Simulation summary

When La2HfPd9 [P4/mmm, no. 123] is calculated with the bands' velocities (r2SCAN, with PBEsol's spin-orbit correction), the r2SCAN plasma energy including any spin-orbit correction is 3.80 eV.